Computed values

Q: What does DFT (r2SCAN) give for ScWFe [Imma]?
A: The calculated fundamental gap including spin–orbit effects is 0.00 eV.

Q: What does r2SCAN+rVV10 give for Cs2AmCl6 [I4/mmm]?
A: The VBM-referenced center of mass of the occupied Cl 3p partial DOS is -1.90 eV.

Q: What does DFT (r2SCAN) give for KTl3Mo2O8 [P-3m1]?
A: The ab-plane effective electron mass is 1.6 m0 and the electron effective mass along c is 1.8 m0.

Q: What does r2SCAN+rVV10 shifted to the HSE06 gap give for Cs2NaPuCl6 [I4/m]?
A: The refractive index n (λ → ∞) is 1.63, the ε_inf is 2.64, the 589 nm refractive index is 1.64, the birefringence in the long-wavelength limit is 0.003, the birefringence Δn at 589 nm is 0.004 and the constringence is 56.